First-principles data

Calculations on TaNi2Pb intermetallic (space group Fm-3m) with PBEsol yield a formation enthalpy of 0.12 eV atom⁻¹.